Calculated properties

gas-phase bond fission of TiFCl yielding TiF + Cl; ωB97M-V//ωB97X-D3(BJ) (remark: not checked against measurements); bond dissociation energy at 0 K 4.97 eV
gas-phase bond fission of SO2H2 yielding S(O)H2 + O; B2GP-PLYP-D3(BJ)//ωB97X-D3(BJ) (remark: not checked against measurements); bond dissociation energy at 0 K 4.29 eV
gas-phase dissociation AlH3(NCMe) → AlH3 + MeCN, NCMe: acetonitrile; r²SCAN-D4//ωB97X-D3(BJ) (remark: not checked against measurements); bond dissociation energy at 0 K 0.96 eV
gas-phase bond fission of SbI2 yielding SbI + I; CCSD(T)//ωB97X-D3(BJ) (remark: not checked against measurements); bond dissociation energy at 0 K 1.92 eV
gas-phase bond fission of RuH(CO)3 yielding Ru(CO)3 + H; r²SCAN-D4//ωB97X-D3(BJ) (remark: not checked against measurements); bond dissociation energy at 0 K 2.58 eV
the gas-phase dissociation ScCl2(SH) → ScCl(SH) + Cl; B2GP-PLYP-D3(BJ)//ωB97X-D3(BJ) (remark: not checked against measurements); bond dissociation energy at 0 K 5.26 eV
gas-phase bond fission of SiHBr yielding SiBr + H; r²SCAN-D4//ωB97X-D3(BJ) (remark: not checked against measurements); bond dissociation energy at 0 K 2.94 eV
gas-phase dissociation Si(OH)(OtBu) → Si(OH) + OtBu; B2GP-PLYP-D3(BJ)//ωB97X-D3(BJ) (remark: not checked against measurements); bond dissociation energy at 0 K 4.89 eV
MoF4 + NH2 dissociation channel of the isolated MoF4(NH2) molecule; CCSD(T)//ωB97X-D3(BJ) (remark: not checked against measurements; some of this molecule's thresholds have a large triples correction); bond dissociation energy at 0 K 3.07 eV
gas-phase dissociation RuCp(CO)2 → Ru(CO)2 + Cp; r²SCAN-D4//ωB97X-D3(BJ) (remark: not checked against measurements); bond dissociation energy at 0 K 4.03 eV
gas-phase dissociation nPrNH2 → nPr + NH2, parent molecule: propylamine; B2GP-PLYP-D3(BJ)//ωB97X-D3(BJ) (remark: not checked against measurements); bond dissociation energy at 0 K 3.49 eV
gas-phase bond fission of CF3SH yielding CF2SH + F, parent molecule: trifluoromethanethiol; PBE0-D3(BJ)//ωB97X-D3(BJ) (remark: not checked against measurements); bond dissociation energy at 0 K 5.01 eV
gas-phase dissociation Mo(EtCp)H2 → MoH2 + EtCp; ωB97M-V//ωB97X-D3(BJ) (remark: not checked against measurements); bond dissociation energy at 0 K 3.50 eV
gas-phase dissociation NEt2 → NEt + C2H5, parent molecule: diethylaminyl radical; CCSD(T)//ωB97X-D3(BJ) (remark: not checked against measurements); bond dissociation energy at 0 K 3.13 eV
gas-phase bond fission of PO(OH)2 yielding P(OH)2 + O; PBE0-D3(BJ)//ωB97X-D3(BJ) (remark: not checked against measurements); bond dissociation energy at 0 K 5.34 eV
gas-phase dissociation TiMeCl2 → TiCl2 + CH3; CCSD(T)//ωB97X-D3(BJ) (remark: not checked against measurements); bond dissociation energy at 0 K 2.59 eV
ZrCl2(NH2) + NH2 dissociation channel of the isolated ZrCl2(NH2)2 molecule; PBE0-D3(BJ)//ωB97X-D3(BJ) (remark: not checked against measurements); bond dissociation energy at 0 K 4.13 eV
gas-phase bond fission of OsO3F yielding OsO2F + O; ωB97M-V//ωB97X-D3(BJ) (remark: not checked against measurements); bond dissociation energy at 0 K 3.54 eV
gas-phase bond fission of RuBr(CO)3 yielding Ru(CO)3 + Br; r²SCAN-D4//ωB97X-D3(BJ) (remark: not checked against measurements); bond dissociation energy at 0 K 3.03 eV
MoCl2(CO) + CO dissociation channel of the isolated MoCl2(CO)2 molecule; PBE0-D3(BJ)//ωB97X-D3(BJ) (remark: not checked against measurements; a ground state's spin is unsure); bond dissociation energy at 0 K 1.92 eV
gas-phase dissociation WOF4(NHMe2) → WOF4 + HNMe2; PBE0-D3(BJ)//ωB97X-D3(BJ) (remark: not checked against measurements); bond dissociation energy at 0 K 1.17 eV
gas-phase dissociation AlCl2(OiPr) → AlCl(OiPr) + Cl; r²SCAN-D4//ωB97X-D3(BJ) (remark: not checked against measurements); bond dissociation energy at 0 K 4.95 eV
gas-phase dissociation Fe(C4H6)(CO) → Fe(CO) + 1,3-C4H6, ligand: butadiene; PBE0-D3(BJ)//ωB97X-D3(BJ) (remark: not checked against measurements; a ground state's spin is unsure); bond dissociation energy at 0 K 2.27 eV
gas-phase dissociation SiI(NMe2)2 → SiI(NMe2) + NMe2; r²SCAN-D4//ωB97X-D3(BJ) (remark: not checked against measurements); bond dissociation energy at 0 K 2.04 eV